Calculated properties

aqueous-phase Si–O bond-breaking reaction between H₃PO₄ and Si(OH)₃-OH, without additional explicit water molecules, etchant 1 mol L⁻¹, associative route by r2SCAN-D4/SMD//B3LYP-D4 (remark: this method missed its lab check) -> Gibbs free energy of the reactant complex relative to the separated reactants at 25 °C 10.1 kJ mol⁻¹, free energy of TS1 (Si–O formation with H transfer) relative to the isolated reactants at 25 °C 52.4 kJ mol⁻¹, Gibbs free energy of the first intermediate (adduct) relative to the separated reactants at 25 °C 33.7 kJ mol⁻¹, G(INT2, adduct) − G(separated reactants) at 25 °C 31.4 kJ mol⁻¹, ΔG‡(TS2) with respect to the separated reactants for Si–O bond scission at 25 °C 33.9 kJ mol⁻¹, ΔG(separated reactants → product complex) at 25 °C -0.5 kJ mol⁻¹
Si-N cleavage reaction in the SiN_x wet etch by aqueous HF (model cluster Si(NH₂)₂(OH)-NHSiH₃), 6 additional explicit H₂O, etchant at 1 mol L⁻¹, associative reaction path by ωB97M-V/SMD//B3LYP-D4 (remark: this method missed its lab check) -> Gibbs free energy of the reactant complex relative to the separated reactants at 25 °C -9.0 kJ mol⁻¹, relative Gibbs energy of TS1 (Si-O formation, 25 °C, separated reactants taken as zero) 10.7 kJ mol⁻¹, Gibbs free energy of the first intermediate (adduct) relative to the separated reactants at 25 °C -0.2 kJ mol⁻¹, G(TS2) − G(separated reactants) for H transfer at 25 °C 1.3 kJ mol⁻¹, G(INT2, adduct) − G(separated reactants) at 25 °C -7.0 kJ mol⁻¹, Gibbs free energy change at 25 °C from the isolated reactants to the third transition state (transfer of hydrogen) 1.1 kJ mol⁻¹
reaction of the OH⁻ anion with Si(OH)₂F–OSiH₃ (model compound for SiO₂) that cleaves the Si–O linkage in water, 6 additional explicit H₂O, etchant at 1 mol L⁻¹, associative reaction path by PBE0-D3(BJ)/SMD//B3LYP-D4 (remark: this method missed its lab check) -> Gibbs free energy of the reactant complex relative to the separated reactants at 25 °C -35.4 kJ mol⁻¹, relative Gibbs energy of TS1 (Si-O formation, 25 °C, separated reactants taken as zero) 18.3 kJ mol⁻¹, Gibbs free energy of the first intermediate (adduct) relative to the separated reactants at 25 °C 15.8 kJ mol⁻¹, G(INT2, adduct) − G(separated reactants) at 25 °C 23.8 kJ mol⁻¹, G(INT3, adduct) − G(separated reactants) at 25 °C -25.3 kJ mol⁻¹, G(TS4) − G(separated reactants) for Si-O cleavage at 25 °C 12.3 kJ mol⁻¹
reaction of the HF₂⁻ anion with Si(OH)₂F–OSiH₃ (model compound for SiO₂) that cleaves the Si–O linkage in water, 2 additional explicit H₂O, etchant at 1 mol L⁻¹, associative reaction path by DLPNO-CCSD(T)/CBS//B3LYP-D4 plus ωB97M-V/SMD solvation (remark: this method missed its lab check) -> Gibbs free energy of the reactant complex relative to the separated reactants at 25 °C 8.1 kJ mol⁻¹, relative Gibbs energy of TS1 (Si-F formation, 25 °C, separated reactants taken as zero) 24.9 kJ mol⁻¹, Gibbs free energy of the first intermediate (adduct) relative to the separated reactants at 25 °C 9.9 kJ mol⁻¹, G(INT2, adduct) − G(separated reactants) at 25 °C 29.4 kJ mol⁻¹, ΔG(separated reactants → product complex) at 25 °C -7.7 kJ mol⁻¹
the aqueous oxidation of the Ge-Ge bond of GeH(GeH3)2-GeH3 (a cluster model of germanium) by H2SO5, 3 further explicit waters, etchant at 1 mol/L, its parts already together, one-step oxidation by LC-ωPBE-D3(BJ)/SMD//B3LYP-D4 (remark: this method missed its lab check) -> Gibbs free energy of the reactant complex relative to the separated reactants at 25 °C 25.7 kJ mol⁻¹, activation Gibbs energy ΔG‡ with respect to separated reactants, 2 Ge–O bonds forming as Ge–Ge and O–O bonds break, 25 °C 165.1 kJ mol⁻¹, ΔG(separated reactants → product complex) at 25 °C -356.6 kJ mol⁻¹
reaction of the SiO₂ model cluster Si(OSiH₃)(OH)F-OSiH₃ with HF₂⁻ and NH₄⁺ in water that breaks the Si–O bond, associative reaction path, 1 M etchant as a preformed complex, 3 added explicit waters by LC-ωPBE-D3(BJ)/SMD//B3LYP-D4 (remark: this method missed its lab check) -> Gibbs free energy of the reactant complex relative to the separated reactants at 25 °C 24.7 kJ mol⁻¹, Gibbs free energy of the first intermediate (adduct) relative to the separated reactants at 25 °C 21.7 kJ mol⁻¹, G(INT2, adduct) − G(separated reactants) at 25 °C 33.2 kJ mol⁻¹, Gibbs free energy change from the isolated reactants to transition state 3 (silicon–oxygen bond scission) at 25 °C 46.0 kJ mol⁻¹, ΔG(separated reactants → product complex) at 25 °C 7.6 kJ mol⁻¹
aqueous cleavage of the Si-O bond of Si-OH at a bridgehead of the cage Si(OSiH2O)3SiH (a cluster model of SiO2) by H3PO4, 3 additional explicit H₂O, etchant at 1 mol L⁻¹, associative reaction path by ωB97M-V/C-PCM//B3LYP-D4 (remark: this method missed its lab check) -> Gibbs free energy of the reactant complex relative to the separated reactants at 25 °C 23.6 kJ mol⁻¹, relative Gibbs energy of TS1 (Si-O formation, 25 °C, separated reactants taken as zero) 60.6 kJ mol⁻¹, Gibbs free energy of the first intermediate (adduct) relative to the separated reactants at 25 °C 52.1 kJ mol⁻¹, G(INT2, adduct) − G(separated reactants) at 25 °C 62.5 kJ mol⁻¹, Gibbs free energy change from the isolated reactants to transition state 3 (silicon–oxygen bond scission) at 25 °C 63.6 kJ mol⁻¹, ΔG(separated reactants → product complex) at 25 °C 13.2 kJ mol⁻¹
the aqueous cleavage of the Si-O bond of Si(OH)3-OH by OH⁻ with N(CH3)4⁺, 3 further explicit waters, etchant at 1 mol/L, its parts already together, associative path by ωB97M-V/SMD//B3LYP-D4 (remark: this method missed its lab check) -> Gibbs free energy of the reactant complex relative to the separated reactants at 25 °C -17.4 kJ mol⁻¹, relative Gibbs energy of TS1 (Si-O formation, 25 °C, separated reactants taken as zero) 30.1 kJ mol⁻¹, ΔG(separated reactants → intermediate adduct) at 25 °C 3.3 kJ mol⁻¹, ΔG‡(TS2) with respect to the separated reactants for Si–O bond scission at 25 °C 32.2 kJ mol⁻¹, ΔG(separated reactants → product complex) at 25 °C -19.0 kJ mol⁻¹